Relaxed structures from a DFT study of these cases:
- C on O's site with added H near the interface of amorphous HfO2 on amorphous InGa3Zn2O8
- C on O's site near the interface of amorphous HfO2 on amorphous InGa3Zn2O8

They can include metastable forms and reference structures, such as a clean host or a free molecule. Learned potentials proposed many of the starting structures, and made any amorphous part.

A periodic cell (CGa30Hf40In10O159Zn20), relaxed in HSE06:
260
Lattice="11 0 0 0 11 0 0 0 25.96" pbc="T T T"
O 6.278 8.415 0.032
Ga 0.865 4.878 0.211
O 0.627 1.35 0.362
Ga 1.839 9.381 0.565
O 4.29 10.997 0.662
O 4.524 5.766 0.765
O 0.553 8.091 0.832
Zn 4.774 1.911 0.957
O 10.278 5.873 0.963
O 3.455 8.471 0.982
In 9.765 2.438 1.088
O 7.756 9.976 1.29
Zn 7.291 0.859 1.658
O 1.834 5.581 1.702
O 7.221 5.905 1.712
Zn 7.147 8.008 1.774
In 9.842 9.86 1.815
O 1.056 10.413 1.927
Ga 1.414 1.33 2.107
O 3.159 2.053 2.13
O 6.229 2.632 2.142
Zn 5.703 4.607 2.081
Ga 4.49 9.793 2.11
O 0.586 3.065 2.333
Ga 0.529 6.853 2.295
O 9.136 7.875 2.355
O 9.387 0.853 2.504
O 8.941 3.739 2.539
Ga 8.932 5.616 2.509
In 3.463 6.787 2.591
Zn 2.615 3.859 2.661
O 5.806 0.046 2.93
O 5.225 8.095 2.921
O 1.698 7.97 3.236
O 4.208 4.885 3.373
O 3.355 10.27 3.491
Zn 7.604 2.844 3.598
O 10.625 5.824 3.56
Zn 4.145 1.103 3.661
Ga 1.529 9.796 3.744
Ga 0.119 4.053 3.856
O 1.192 0.829 4.062
O 10.512 9.648 4.087
O 8.219 6.104 4.263
Ga 6.8 10.652 4.397
In 9.229 7.933 4.483
In 10.112 0.814 4.562
O 1.842 4.071 4.562
O 7.273 8.909 4.608
Ga 5.702 7.893 4.698
O 8.027 0.962 4.927
O 3.187 6.681 4.911
O 10.172 2.986 5.017
O 3.824 2.257 5.109
O 6.731 3.561 5.09
Ga 3.394 4.872 5.168
Ga 7.299 5.198 5.521
O 5.887 6.355 5.615
O 5.85 0.163 5.877
In 2.073 1.497 5.923
O 1.946 9.528 5.916
Zn 5.196 2.998 6.17
Ga 2.835 7.875 6.179
O 4.66 8.524 6.215
O 9.797 7.873 6.457
O 10.63 0.292 6.572
Ga 7.373 1.02 6.73
Zn 10.976 9.371 6.721
Ga 10.401 3.402 6.795
C 2.638 10.569 6.806
O 4.088 4.523 6.862
Ga 4.601 10.289 6.914
O 1.061 2.741 7.244
O 7.904 5.195 7.281
O 10.493 5.154 7.273
Zn 5.641 7.068 7.373
O 6.313 2.267 7.563
O 9.087 2.338 7.613
Ga 9.095 6.617 7.63
O 1.996 7.399 7.726
O 8.194 10.761 7.837
Ga 9.825 0.612 8.226
O 7.359 7.638 8.172
Zn 0.881 5.855 8.29
O 5.621 10.356 8.459
In 7.656 3.569 8.677
O 0.255 9.78 8.69
Ga 2.099 10.295 8.692
Ga 4.154 4.614 8.792
Ga 7.306 9.395 8.821
O 4.498 6.634 8.877
Zn 1.702 2.596 8.982
Zn 5.461 1.399 9.136
O 3.723 2.802 9.108
O 10.131 6.862 9.23
O 5.967 4.601 9.547
Ga 2.788 7.369 9.469
O 2.338 5.424 9.599
O 3.311 9.161 9.614
O 1.926 0.721 9.843
Ga 10.634 8.659 10.034
O 9.858 0.973 10.055
O 7.125 2.009 10.09
O 8.848 9.301 10.127
In 6.253 6.611 10.18
O 6.322 8.826 10.435
O 8.808 4.126 10.454
O 1.242 7.754 10.605
O 1.1 3.086 10.74
Ga 9.493 5.835 10.695
Ga 4.722 9.826 10.671
O 4.795 0.64 10.756
Ga 8.258 0.894 11.015
Zn 0.49 0.406 11.078
In 3.277 1.946 11.134
O 8.07 6.83 11.151
Ga 1.808 4.747 11.404
Zn 7.191 3.427 11.558
O 3.515 3.972 11.656
O 10.928 5.261 11.681
Ga 7.859 8.796 11.656
O 0.06 9.58 11.845
O 5.044 6.625 11.871
In 10.243 3.101 12.012
O 7.614 10.666 12.215
O 4.44 9.302 12.39
O 8.336 2.065 12.501
Ga 4.686 5.006 12.528
Ga 1.093 8.002 12.483
O 10.996 1.266 12.784
O 2.074 6.288 12.816
O 2.793 0.928 12.883
O 6.193 4.076 12.982
Zn 5.644 8.014 13.188
O 1.281 3.701 13.31
O 7.545 8.218 13.347
O 10.547 7.358 13.383
Zn 10.383 10.421 13.449
Zn 3.404 10.204 13.617
O 9.705 4.148 13.817
Hf 0.231 5.485 13.861
Hf 7.398 0.777 14.088
Hf 1.56 1.925 14.077
O 2.058 8.581 14.062
O 4.273 5.209 14.373
Zn 8.893 7.458 14.5
O 5.719 1.999 14.735
Hf 3.152 6.898 14.702
O 8.922 10.667 14.713
O 4.898 7.902 14.978
Hf 5.72 3.992 15.052
O 0.527 10.778 15.056
O 8.462 2.107 15.34
O 6.113 10.588 15.271
O 1.646 5.643 15.358
O 3.022 2.402 15.492
O 3.282 10.551 15.515
O 7.317 5.024 15.598
O 10.072 5.912 15.612
O 0.393 2.186 15.735
Hf 9.127 4.058 15.81
Hf 9.94 0.832 16.093
Hf 4.595 0.942 16.121
O 7.96 7.879 16.144
Hf 1.558 9.433 16.151
Hf 6.159 8.83 16.42
O 2.687 7.646 16.599
O 10.986 8.081 16.712
O 5.405 3.946 17.049
Hf 1.821 2.963 17.139
O 10.951 4.09 17.066
Hf 0.669 6.171 17.067
O 10.105 10.364 17.489
O 5.947 1.192 17.616
O 5.486 7.168 17.562
O 8.441 4.258 17.729
Hf 9.129 8.473 17.741
Hf 6.843 5.592 17.812
O 9.531 1.819 17.875
O 3.496 1.857 17.884
O 4.931 9.7 17.897
O 7.477 9.665 17.9
O 2.165 10.055 17.894
O 2.168 4.805 18.005
Hf 3.678 8.068 18.429
O 1.053 1.738 18.541
O 8.241 6.826 18.684
Hf 5.273 2.816 18.805
Hf 10.055 3.634 18.906
O 10.759 5.749 18.916
O 1.664 7.503 19.003
Hf 10.088 0.406 19.236
Hf 6.41 10.921 19.208
Hf 2.679 0.474 19.31
O 6.103 4.728 19.446
O 10.136 8.42 19.547
O 3.835 6.422 19.658
O 6.911 2.08 19.807
Hf 1.782 5.61 19.913
O 4.628 0.921 19.983
O 3.281 9.401 20.094
O 8.37 10.792 20.098
O 0.789 10.766 20.168
O 0.742 3.88 20.315
O 8.876 4.514 20.293
O 9.891 2.058 20.446
O 4.197 3.434 20.444
Hf 9.463 6.5 20.446
Hf 0.967 8.755 20.514
O 6.146 9.75 20.929
O 2.371 1.587 21.127
Hf 4.73 5.325 21.183
Hf 7.57 3.284 21.274
O 0.41 6.785 21.278
O 8.062 7.692 21.326
Hf 0.571 2.276 21.521
O 2.657 5.596 21.745
Hf 8.11 9.635 21.794
Hf 4.382 9.05 21.875
O 10.275 9.479 21.928
Hf 4.207 2.009 22.003
O 6.624 4.926 21.998
O 5.287 7.186 22.006
O 2.291 8.44 22.149
O 6.217 2.162 22.518
O 9.124 5.741 22.504
O 4.248 10.969 22.536
O 8.688 2.823 22.913
O 4.228 3.978 22.91
Hf 7.227 6.7 22.954
O 0.482 3.473 23.116
Hf 1.641 6.773 23.077
O 0.443 0.945 23.241
O 7.156 8.74 23.462
O 8.681 10.75 23.489
Hf 10.676 10.158 23.732
Hf 9.679 4.365 23.837
O 3.172 1.723 24.028
O 0.344 8.216 23.965
O 4.281 8.927 24.04
Hf 7.109 2.24 24.402
O 3.107 6.377 24.424
O 0.312 5.805 24.519
O 5.785 5.994 24.483
Hf 3.939 10.866 24.565
O 6.111 0.335 24.72
Hf 1.279 2.21 24.663
Hf 4.143 4.511 24.783
O 8.451 6.717 24.758
O 8.027 3.997 25.001
O 1.953 10.298 24.965
Hf 7.511 9.941 25.122
O 5.432 3.037 25.399
Hf 10.209 7.379 25.398
Hf 4.624 7.466 25.41
O 10.676 3.527 25.525
O 2.33 3.853 25.493
O 9.636 9.444 25.501
Zn 7.233 5.542 25.801
O 8.236 1.37 25.902

A periodic cell (CGa30Hf40In10O159Zn20, charge -1, net moment 1 μB), relaxed in HSE06:
260
Lattice="11 0 0 0 11 0 0 0 25.96" pbc="T T T"
O 6.29 8.418 0.026
Ga 0.835 4.851 0.213
O 0.568 1.315 0.352
O 4.33 0.012 0.632
O 4.39 5.856 0.645
Ga 1.806 9.35 0.579
O 0.534 8.04 0.817
Zn 4.772 1.936 0.913
O 3.469 8.52 0.897
O 10.276 5.848 0.974
In 9.701 2.428 1.082
O 7.716 10.005 1.317
O 1.817 5.468 1.712
Zn 7.28 0.887 1.76
O 7.107 5.768 1.803
Zn 7.059 7.948 1.779
In 9.762 9.839 1.824
O 0.996 10.371 1.945
Ga 1.368 1.281 2.107
O 3.102 2.02 2.052
Ga 4.485 9.775 2.069
O 6.176 2.446 2.187
O 0.538 3.013 2.336
Ga 0.572 6.788 2.282
O 8.988 7.768 2.3
O 9.338 0.897 2.542
O 8.944 3.782 2.546
Ga 8.897 5.682 2.508
In 3.534 6.676 2.481
Zn 2.598 3.791 2.647
Zn 6.004 4.3 2.703
O 5.225 8.054 2.864
O 5.789 10.954 2.997
O 1.824 7.899 3.058
O 4.203 4.798 3.354
O 3.32 10.309 3.386
Zn 4.199 1.124 3.529
O 10.627 5.836 3.573
Ga 1.577 9.678 3.718
Ga 0.084 4.046 3.821
O 10.301 9.61 3.916
Zn 8.149 2.839 4.015
O 1.181 0.819 4.086
O 8.197 6.123 4.296
In 9.138 7.955 4.504
Ga 6.801 10.707 4.466
In 10.155 0.668 4.574
O 1.785 3.952 4.595
Ga 5.604 7.974 4.671
O 7.219 8.954 4.662
O 6.63 3.768 4.791
O 3.174 6.575 4.875
O 8.086 1.007 4.997
O 3.877 2.312 4.957
O 10.045 3.017 4.998
Ga 3.359 4.789 5.14
O 1.526 9.182 5.519
Ga 7.192 5.323 5.562
O 5.908 6.585 5.797
In 2.149 1.562 5.856
O 4.39 8.739 5.873
O 5.943 0.284 5.973
Zn 5.27 2.953 6.042
Ga 2.687 7.882 5.995
O 9.72 7.883 6.495
O 10.551 0.19 6.59
Ga 7.494 1.055 6.837
Ga 10.378 3.391 6.792
O 4.111 4.438 6.812
Zn 0.059 9.286 6.758
Ga 4.678 10.305 6.887
C 2.998 0.137 7.225
O 0.996 2.665 7.243
O 8.013 5.062 7.184
O 10.55 5.133 7.29
O 6.362 2.359 7.52
Zn 5.631 7.532 7.458
O 9.079 2.286 7.621
Ga 9.152 6.538 7.629
O 2.03 7.452 7.689
O 5.785 9.421 8.048
O 8.167 10.801 8.037
Ga 9.891 0.547 8.28
Zn 0.93 5.904 8.273
O 7.533 7.399 8.362
In 7.709 3.615 8.698
Ga 4.192 4.72 8.704
O 0.355 9.85 8.73
Ga 7.486 9.226 8.835
Ga 2.212 10.424 8.816
O 4.537 6.678 8.861
Zn 1.693 2.604 8.976
Zn 5.367 1.798 9.102
O 3.705 2.928 9.15
O 10.236 6.849 9.235
Ga 2.84 7.417 9.418
O 5.984 4.616 9.514
O 2.381 5.479 9.579
O 3.359 9.191 9.685
O 1.907 0.799 10.007
Ga 10.741 8.654 10.033
O 9.857 0.999 10.092
O 7.091 2.099 10.12
In 6.335 6.606 10.157
O 8.966 9.245 10.161
O 4.771 0.6 10.434
O 8.849 4.171 10.46
O 6.425 8.861 10.466
O 1.319 7.783 10.623
O 1.064 3.183 10.712
Ga 9.548 5.88 10.706
Ga 4.809 9.803 10.701
Ga 8.231 0.953 11.004
Zn 0.449 0.411 11.146
In 3.33 1.954 11.142
O 8.118 6.826 11.236
Ga 1.835 4.806 11.357
Zn 7.273 3.513 11.61
O 3.511 3.987 11.694
O 10.975 5.33 11.711
Ga 7.938 8.806 11.689
O 5.106 6.668 11.859
O 0.106 9.592 11.884
In 10.305 3.119 12.034
O 7.651 10.701 12.211
O 8.379 2.1 12.502
Ga 4.697 5.053 12.511
Ga 1.148 8.03 12.5
O 4.612 9.433 12.451
O 2.121 6.321 12.829
O 2.936 0.991 12.922
O 0.06 1.29 12.855
O 6.183 4.098 12.988
Zn 5.717 8.024 13.209
O 1.3 3.725 13.34
O 10.614 7.411 13.433
O 7.613 8.273 13.389
Zn 10.415 10.405 13.489
Zn 3.468 10.224 13.662
O 9.723 4.185 13.809
Hf 0.26 5.516 13.866
Hf 7.437 0.79 14.101
Hf 1.651 1.971 14.092
O 2.139 8.628 14.051
O 4.283 5.254 14.36
Zn 8.943 7.491 14.541
O 5.774 2.019 14.738
Hf 3.178 6.93 14.715
O 8.943 10.681 14.738
O 4.927 7.935 14.979
Hf 5.685 4.006 15.062
O 0.516 10.729 15.089
O 8.524 2.127 15.336
O 6.136 10.613 15.296
O 1.659 5.689 15.368
O 3.117 2.504 15.496
O 3.286 10.62 15.543
O 7.289 5.039 15.588
O 10.064 5.948 15.608
O 0.514 2.128 15.77
Hf 9.103 4.102 15.793
Hf 9.982 0.845 16.112
Hf 4.629 0.986 16.134
O 7.963 7.908 16.163
Hf 1.583 9.445 16.183
Hf 6.166 8.851 16.452
O 2.721 7.682 16.61
O 10.995 8.102 16.73
O 10.946 4.092 17.027
O 5.402 3.944 17.061
Hf 0.655 6.185 17.074
Hf 1.853 2.99 17.155
O 10.085 10.384 17.517
O 5.953 1.197 17.64
O 5.484 7.17 17.566
O 8.438 4.272 17.712
Hf 6.833 5.598 17.832
Hf 9.128 8.494 17.762
O 9.545 1.832 17.887
O 3.501 1.868 17.889
O 4.934 9.695 17.934
O 7.472 9.676 17.938
O 2.148 10.106 17.909
O 2.157 4.837 18.006
Hf 3.681 8.071 18.457
O 1.064 1.799 18.57
O 8.226 6.839 18.688
Hf 5.271 2.826 18.834
Hf 10.059 3.647 18.896
O 10.738 5.762 18.898
O 1.657 7.522 19
Hf 6.399 10.933 19.25
Hf 10.061 0.422 19.269
Hf 2.66 0.514 19.334
O 6.098 4.733 19.456
O 10.121 8.435 19.561
O 3.829 6.435 19.678
O 6.91 2.084 19.819
Hf 1.764 5.634 19.921
O 4.613 0.939 19.992
O 3.254 9.416 20.102
O 8.357 10.803 20.134
O 0.771 10.785 20.17
O 0.714 3.914 20.32
O 8.856 4.521 20.266
O 9.869 2.084 20.462
O 4.184 3.452 20.455
Hf 9.441 6.504 20.451
Hf 0.955 8.776 20.524
O 6.138 9.769 20.977
O 2.342 1.632 21.138
Hf 4.705 5.338 21.228
Hf 7.567 3.301 21.286
O 0.391 6.795 21.259
O 8.045 7.697 21.33
Hf 0.541 2.323 21.549
O 2.625 5.603 21.744
Hf 8.113 9.632 21.833
Hf 4.353 9.072 21.883
O 10.272 9.495 21.942
Hf 4.177 2.041 22.036
O 6.61 4.933 22.005
O 5.277 7.205 22.028
O 2.25 8.453 22.157
O 6.193 2.178 22.502
O 9.116 5.737 22.473
O 4.192 10.995 22.525
O 8.646 2.871 22.946
O 4.203 4.008 22.924
Hf 7.233 6.688 22.979
O 0.424 3.497 23.143
Hf 1.593 6.775 23.082
O 0.423 0.95 23.235
O 7.248 8.704 23.529
O 8.684 10.766 23.507
Hf 10.669 10.16 23.762
Hf 9.601 4.424 23.919
O 3.129 1.729 24.033
O 0.278 8.198 23.969
O 4.271 8.965 24
O 3.101 6.415 24.343
Hf 7.081 2.219 24.399
O 0.292 5.803 24.538
O 5.797 5.989 24.482
Hf 3.896 10.878 24.568
O 6.072 0.334 24.654
Hf 1.23 2.211 24.672
Hf 4.11 4.548 24.824
O 8.475 6.48 24.772
O 1.903 10.281 24.971
O 8.011 3.91 25.116
Hf 7.497 10.003 25.172
O 5.408 3.052 25.363
Hf 10.16 7.361 25.422
Hf 4.625 7.494 25.361
O 10.645 3.51 25.54
O 2.297 3.853 25.47
O 9.603 9.418 25.525
O 8.202 1.282 25.875
Zn 7.102 5.415 25.895

A periodic cell (CGa30Hf40In10O159Zn20, charge -1, net moment 1 μB), relaxed in HSE06:
260
Lattice="11 0 0 0 11 0 0 0 25.96" pbc="T T T"
O 6.291 8.411 0.031
Ga 0.864 4.843 0.188
O 0.633 1.333 0.377
O 4.438 5.845 0.631
Ga 1.816 9.369 0.566
O 4.333 0.017 0.65
O 10.302 5.854 0.945
O 0.468 8.125 0.861
O 3.468 8.508 0.877
Zn 4.839 1.927 0.997
In 9.764 2.418 1.085
O 7.763 9.969 1.301
Zn 7.332 0.832 1.711
O 1.847 5.498 1.657
O 7.143 5.765 1.801
Zn 7.067 7.95 1.797
In 9.817 9.794 1.823
O 1.079 10.386 1.963
Ga 1.433 1.296 2.13
O 3.18 2.031 2.12
Ga 4.505 9.772 2.068
O 6.344 2.492 2.213
Ga 0.583 6.785 2.261
O 8.989 7.756 2.322
O 0.619 3.031 2.361
In 3.542 6.713 2.404
O 9.384 0.871 2.503
Ga 8.932 5.657 2.514
O 9.01 3.757 2.553
Zn 2.624 3.813 2.703
Zn 5.985 4.372 2.677
O 5.223 8.063 2.865
O 5.806 10.981 2.965
O 1.833 7.868 3.069
O 4.225 4.875 3.362
O 10.648 5.836 3.539
O 3.383 10.215 3.468
Zn 4.156 1.042 3.639
Zn 7.908 2.705 3.747
Ga 1.592 9.65 3.728
Ga 0.106 4.06 3.838
O 10.331 9.611 3.932
O 1.219 0.813 4.082
O 8.281 6.059 4.31
Ga 6.795 10.629 4.441
In 10.167 0.728 4.547
In 9.109 7.954 4.495
O 1.838 4.195 4.57
O 7.151 8.866 4.64
Ga 5.484 7.885 4.705
O 6.617 3.7 4.803
O 8.068 0.971 4.926
O 3.431 6.802 4.907
O 3.82 2.265 5.015
O 10.141 2.983 5
Ga 3.413 4.968 5.154
Ga 7.273 5.223 5.529
O 1.59 9.193 5.545
O 5.935 6.434 5.686
In 2.098 1.487 5.92
O 5.949 0.193 5.952
Zn 5.206 2.969 6.072
Ga 2.774 7.97 6.126
O 4.606 8.641 6.285
O 9.725 7.904 6.471
O 10.686 0.271 6.557
Zn 0.049 9.32 6.71
Ga 7.482 1.042 6.779
Ga 10.403 3.391 6.782
O 4.112 4.508 6.825
Ga 4.723 10.376 7.049
C 2.963 0.065 7.237
O 1.047 2.736 7.251
O 7.924 5.149 7.258
O 10.493 5.146 7.276
Zn 5.629 7.192 7.398
O 6.345 2.322 7.497
O 9.083 2.295 7.587
Ga 9.1 6.601 7.613
O 2.017 7.423 7.715
O 8.278 10.725 7.834
Ga 9.911 0.557 8.229
O 7.377 7.601 8.235
Zn 0.9 5.874 8.253
O 5.762 10.34 8.578
In 7.679 3.576 8.674
O 0.313 9.835 8.707
Ga 4.186 4.641 8.753
Ga 2.168 10.374 8.826
O 4.515 6.639 8.881
Ga 7.399 9.373 8.859
Zn 1.724 2.579 8.985
Zn 5.428 1.484 9.104
O 3.737 2.849 9.135
O 10.152 6.873 9.214
Ga 2.809 7.389 9.452
O 5.991 4.608 9.558
O 2.341 5.458 9.585
O 3.356 9.165 9.67
O 1.913 0.766 10.006
Ga 10.676 8.669 10.022
O 9.856 0.983 10.055
O 7.122 2.028 10.062
O 8.898 9.289 10.148
In 6.279 6.617 10.191
O 8.825 4.141 10.447
O 6.376 8.798 10.489
O 1.261 7.783 10.609
O 4.811 0.682 10.735
O 1.046 3.153 10.711
Ga 9.514 5.853 10.678
Ga 4.811 9.859 10.664
Ga 8.249 0.92 11.003
Zn 0.441 0.421 11.14
In 3.301 1.97 11.175
O 8.097 6.824 11.186
Ga 1.794 4.784 11.362
Zn 7.178 3.458 11.536
O 3.484 3.998 11.675
O 10.937 5.317 11.693
Ga 7.902 8.787 11.684
O 5.05 6.65 11.877
O 0.059 9.59 11.871
In 10.242 3.127 12.008
O 7.651 10.675 12.213
O 4.53 9.389 12.406
O 8.315 2.094 12.486
Ga 4.667 5.035 12.526
Ga 1.104 8.025 12.49
O 10.969 1.292 12.831
O 2.083 6.316 12.822
O 2.816 0.964 12.929
O 6.167 4.085 12.966
Zn 5.664 8.04 13.19
O 1.268 3.719 13.32
O 10.57 7.395 13.416
O 7.57 8.23 13.375
Zn 10.367 10.407 13.475
Zn 3.431 10.226 13.623
O 9.699 4.176 13.808
Hf 0.235 5.508 13.858
Hf 7.395 0.791 14.084
Hf 1.551 1.95 14.088
O 2.088 8.615 14.053
O 4.268 5.23 14.376
Zn 8.902 7.455 14.529
O 5.717 2.014 14.725
Hf 3.154 6.921 14.701
O 8.905 10.677 14.73
Hf 5.711 4.006 15.042
O 4.9 7.924 14.976
O 0.506 10.774 15.072
O 8.461 2.124 15.331
O 6.108 10.609 15.278
O 1.64 5.674 15.36
O 3.018 2.436 15.503
O 3.282 10.576 15.527
O 7.307 5.04 15.58
O 10.058 5.935 15.609
O 0.397 2.18 15.756
Hf 9.116 4.078 15.799
Hf 9.928 0.843 16.104
Hf 4.587 0.975 16.121
O 7.942 7.891 16.159
Hf 1.563 9.452 16.155
Hf 6.147 8.849 16.429
O 2.688 7.67 16.598
O 10.976 8.104 16.713
O 5.398 3.94 17.035
Hf 1.812 2.979 17.148
O 10.94 4.107 17.052
Hf 0.656 6.194 17.069
O 10.076 10.383 17.505
O 5.93 1.196 17.621
O 5.468 7.173 17.555
O 8.427 4.271 17.712
Hf 9.115 8.491 17.748
Hf 6.83 5.606 17.809
O 9.513 1.835 17.88
O 3.481 1.875 17.893
O 4.921 9.697 17.917
O 7.461 9.68 17.913
O 2.136 10.096 17.893
O 2.157 4.824 18.001
Hf 3.67 8.07 18.435
O 1.032 1.766 18.554
O 8.222 6.838 18.68
Hf 5.262 2.83 18.811
Hf 10.04 3.648 18.899
O 10.737 5.761 18.902
O 1.648 7.512 18.986
Hf 6.394 10.934 19.225
Hf 10.066 0.425 19.251
Hf 2.658 0.498 19.323
O 6.075 4.747 19.428
O 10.119 8.428 19.546
O 3.822 6.443 19.672
O 6.901 2.086 19.804
Hf 1.765 5.622 19.91
O 4.612 0.93 19.983
O 3.249 9.417 20.086
O 8.357 10.799 20.115
O 0.766 10.78 20.173
O 0.714 3.899 20.309
O 8.847 4.523 20.27
O 4.19 3.445 20.447
Hf 9.445 6.503 20.442
O 9.859 2.08 20.458
Hf 0.953 8.766 20.509
O 6.136 9.758 20.948
O 2.348 1.621 21.128
Hf 4.716 5.333 21.203
Hf 7.575 3.277 21.284
O 0.397 6.789 21.256
O 8.042 7.686 21.319
Hf 0.544 2.305 21.536
O 2.634 5.582 21.732
Hf 8.103 9.624 21.806
Hf 4.356 9.065 21.868
O 10.269 9.462 21.93
Hf 4.191 2.029 22.017
O 6.622 4.923 21.982
O 5.278 7.196 22.021
O 2.266 8.44 22.137
O 6.208 2.164 22.508
O 9.126 5.733 22.48
O 4.215 10.987 22.519
O 8.668 2.847 22.936
O 4.231 3.996 22.919
Hf 7.239 6.676 22.966
O 0.446 3.479 23.131
Hf 1.617 6.764 23.066
O 0.424 0.937 23.232
O 7.222 8.699 23.504
O 8.677 10.755 23.476
Hf 10.665 10.146 23.735
Hf 9.63 4.399 23.893
O 3.155 1.723 24.015
O 0.331 8.202 23.977
O 4.273 8.964 23.992
O 3.115 6.393 24.34
Hf 7.101 2.214 24.405
O 0.307 5.795 24.514
O 5.815 5.978 24.465
Hf 3.928 10.882 24.566
O 6.092 0.324 24.674
Hf 1.26 2.188 24.663
Hf 4.137 4.522 24.816
O 8.474 6.534 24.771
O 1.93 10.305 24.967
O 8.019 3.933 25.076
Hf 7.513 9.967 25.148
Hf 4.643 7.483 25.33
O 5.428 3.03 25.405
O 2.32 3.837 25.45
Hf 10.181 7.353 25.4
O 10.668 3.5 25.527
O 9.604 9.41 25.478
O 8.24 1.292 25.864
Zn 7.134 5.437 25.885
